Simulation summary

monoclinic HfO8WY2 (C2, No. 5) by r2SCANh -> calculated minimum direct band gap 4.21 eV, calculated SOC-corrected band gap 4.04 eV, density 7.52 g/cm³, formation energy ΔE_cp relative to the most competing phases 31 meV atom⁻¹
orthorhombic LaNb3O6 (Immm, No. 71) by r2SCAN -> mean atomic volume 12.8 Å3/atom
trigonal Au2BaCaGe2 (P-3m1, No. 164), spin polarization neglected by r2SCAN -> elastic shear modulus 34.3 GPa, Young's modulus 86.8 GPa
cubic CoTeY (F-43m, No. 216) by r2SCAN+rVV10 -> mean atomic volume 20.3 Å3/atom
monoclinic CaCs2I6Ra (P21/c, No. 14) by r2SCAN+rVV10 -> net magnetic moment μ 0.00 μB/atom
monoclinic MnCr2S4 (manganese thiochromite) (Pm, No. 6) by r2SCAN -> density 3.79 g/cm³, formation energy ΔE_cp relative to the most competing phases 56 meV atom⁻¹, cohesive energy per atom 4.20 eV atom⁻¹
rhombohedral Cr2Cs3I9 (R3m, No. 160) by PBE -> density 4.37 g/cm³, formation energy ΔE_cp relative to the most competing phases 11 meV atom⁻¹, cohesive energy per atom 2.51 eV atom⁻¹
hexagonal CaPt (P63/mmc, No. 194) by r2SCAN -> mean atomic volume 24.4 Å3/atom